| Crystal | Case | Functional | ¹³C hyperfine tensor eigenvalue with the smallest absolute value [MHz] | Intermediate-magnitude principal value of the ¹³C hyperfine tensor [MHz] | ¹³C hyperfine tensor eigenvalue with the largest absolute value [MHz] | Core spin-polarisation contribution to the ¹³C Fermi contact term [MHz] |
|---|---|---|---|---|---|---|
| 4H-SiC | substitutional Cr on the Si site, 4H polytype, charge +1, spin 1/2, on the hexagonal site of Si, about C1 symmetry, nucleus: C with 1 Cr at 1.89 Å and 3 Si at 1.90 to 1.92 Å, 1.89 Å from the atom with the most spin, mean of 3 alike | hybrid DFT (HSE06) | -23.8 | -29.6 | -33.7 | 8.46 |